Computed values

Task: estimate the DFT (r2SCAN) result for tetragonal CsGaP [P4_2/mcm, tetragonal].
Answer: total magnetic moment per atom 0.00 μB per atom

Q: What does r2SCAN+U give for orthorhombic MnPtO4 [Pnc2, orthorhombic]?
A: The total magnetic moment per atom is 0.00 μB per atom.

Task: estimate the r2SCAN+rVV10 result for trigonal NaC3 [P-3m1, trigonal].
Answer: total magnetic moment per atom 0.00 μB per atom

Q: What does DFT (r2SCAN) give for monoclinic LuYO2(O2) [Cm, monoclinic]?
A: The total magnetic moment per atom is 0.00 μB per atom.

Task: estimate the DFT (PBEsol) result for cubic PdBe2 [Fd-3m, cubic].
Answer: total magnetic moment per atom 0.00 μB per atom

Task: estimate the DFT (r2SCAN) result for orthorhombic SrMgPtO4 [Pnma, orthorhombic].
Answer: total magnetic moment per atom 0.00 μB per atom

Task: estimate the HSE06+D3 result for orthorhombic BeSiS3 [Cmc2_1, orthorhombic].
Answer: total magnetic moment per atom 0.00 μB per atom

Q: What does DFT (r2SCAN) give for monoclinic CaB2C16 [Cm, monoclinic]?
A: The total magnetic moment per atom is 0.00 μB per atom.

Task: estimate the r2SCAN+U result for BeNiO2 [Fdd2].
Answer: total magnetic moment per atom 0.50 μB per atom

Task: estimate the r2SCAN+U result for Ca2V5O14 [P1] (remark: the magnetic order is undecided).
Answer: total magnetic moment per atom 0.05 μB per atom

Q: What does DFT-LDA give for U8TiMo2Ru [Pmmm]?
A: The total magnetic moment per atom is 0.00 μB per atom.

Task: estimate the DFT (r2SCAN) result for tetragonal PtBe2 [I4/mmm, tetragonal].
Answer: total magnetic moment per atom 0.00 μB per atom

Task: estimate the DFT (r2SCAN) result for triclinic BaAl2O4 [P1, triclinic].
Answer: total magnetic moment per atom 0.00 μB per atom

Task: estimate the r2SCAN+U result for CuRhO2 [Pmna].
Answer: total magnetic moment per atom 0.00 μB per atom

Task: estimate the r2SCAN+rVV10 result for cubic PtAsSe [P2_13, cubic].
Answer: total magnetic moment per atom 0.00 μB per atom

Q: What does DFT (r2SCAN) give for Li6Cr3Be2Si6F6 [I4/mmm]?
A: The total magnetic moment per atom is 0.00 μB per atom.

Q: What does DFT (r2SCAN) give for orthorhombic V2O3 [Pbcn, orthorhombic]?
A: The total magnetic moment per atom is 0.80 μB per atom.

Task: estimate the DFT (r2SCAN) result for tetragonal TaV2O4F2 [P4_2/mnm, tetragonal].
Answer: total magnetic moment per atom 0.56 μB per atom

Q: What does r2SCAN+rVV10 give for orthorhombic LaO(O3) [Pmn2_1, orthorhombic] (remark: the magnetic order is undecided)?
A: The total magnetic moment per atom is 0.20 μB per atom.

Q: What does DFT (r2SCAN) give for CaZn2As2 [P-3m1]?
A: The total magnetic moment per atom is 0.00 μB per atom.

Q: What does vdW-DF3-opt2 give for HfWTe2 [P21/m]?
A: The total magnetic moment per atom is 0.00 μB per atom.

Q: What does hybrid DFT (HSE06) give for Th3SnO8 [Pca21]?
A: The total magnetic moment per atom is 0.00 μB per atom.

Task: estimate the DFT (r2SCAN) result for cubic Zr2C [Fd-3m, cubic].
Answer: total magnetic moment per atom 0.00 μB per atom

Task: estimate the r2SCAN+rVV10 result for tetragonal ZnCoS2 [I-42d, tetragonal].
Answer: total magnetic moment per atom 0.00 μB per atom

Q: What does r2SCAN+rVV10 give for monoclinic SbTeI [C2/m, monoclinic]?
A: The total magnetic moment per atom is 0.00 μB per atom.

Task: estimate the r2SCAN+rVV10 result for ZrTi2O [Cmmm].
Answer: total magnetic moment per atom 0.00 μB per atom

Task: estimate the DFT (r2SCAN) result for orthorhombic LaRu2RhB2 [Cccm, orthorhombic].
Answer: total magnetic moment per atom 0.00 μB per atom

Q: What does r2SCAN+rVV10 give for rhombohedral CaGe2P2 [R-3m, rhombohedral]?
A: The total magnetic moment per atom is 0.00 μB per atom.

Q: What does DFT (r2SCAN) give for Mg3N2 [Pbcn]?
A: The total magnetic moment per atom is 0.00 μB per atom.

Task: estimate the DFT (r2SCAN) result for triclinic KZnCrO4F [P-1, triclinic].
Answer: total magnetic moment per atom 0.00 μB per atom

Task: estimate the DFT (r2SCAN) result for cubic RbK3PbGe3 [P-43n, cubic].
Answer: total magnetic moment per atom 0.00 μB per atom

Q: What does DFT (r2SCAN) give for orthorhombic Sc4As3Te [Cmmm, orthorhombic]?
A: The total magnetic moment per atom is 0.00 μB per atom.